Simulation summary

In2MgSe4 in R-3m / r²SCAN and r²SCAN+rVV10 / ε_s 10
kesterite SnZnAg2Te4 / r²SCAN and r²SCAN+rVV10 / ε_s 13
Sr3CoIrO6 in C2/c / r²SCAN+U and HSE06 / ε_s 12
GaCuSeS in Cc / r²SCAN / ε_s 11
B-type Pm2O3 / r²SCAN / ε_s 27
RuCa6N5 in Cmcm / r²SCAN and HSE06 / ε_s 15
CaB2O6H4 in C2/c / r²SCAN / ε_s 8
Nd2MgIrO6 in P21/c / r²SCAN and HSE06 / ε_s 16